C4H3F2N (Pbca, no. 61), at 3 GPa by r2SCAN+D3(BJ) (remark: doubtful) -> shortest bond length from F to its first coordination sphere 1.338 Å, distance from fluorine to the furthest atom in its first coordination sphere 1.345 Å, relative change in volume ΔV/V_0 -13.11 %